Computed values

Task: estimate the r2SCAN+rVV10 result for the reaction O-H* + Si2Cl6 → O-Si(SiCl3)Cl2* + HCl (first ligand exchange; SiCl3 = trichlorosilyl) on α-quartz SiO2(10-10) with 7.6 vicinal silanols per nm² (1.31 nm² cell).
Answer: length of the new Si-O bond in the product 1.63 Å and length of the new H-O bond in the product 0.97 Å